{"formula": "O dangling bond with three Hf back bonds close to the interface of amorphous HfO₂ on monolayer MoS₂", "case": "1.8 Å into the amorphous HfO2 from interface 1, total charge 0, reaction: O-H + H′2 → O-H′ + HH′", "xc": "RPBE", "remark": "one path at one site in one model; not checked against measurements", "activation energy of the forward reaction [eV]": 1.01, "reverse activation energy [eV]": 0.93, "total-energy change from initial to final state [eV]": 0.09}